Ru(EtCp)(dmpd) adsorbed on Ru(10-15) precovered with 5.9 NH per nm², 1.69 nm² cell, dmpd: 2,4-dimethylpentadienyl by rev-vdW-DF2 (remark: the layer rearranges into a higher form than its reference, and a lower one may exist; the search may have missed a lower arrangement of the layer) → shortest Ru_ads–Ru_surf distance 2.48 Å, shortest interfacial C–Ru bond, adsorbate C to surface Ru 2.15 Å, shortest interfacial H–Ru bond, adsorbate H to surface Ru 1.95 Å, longest C-C bond length in the adsorbate 1.54 Å, longest ruthenium-carbon bond length in the adsorbate 2.26 Å, C-H bond length of the adsorbed species 1.17 Å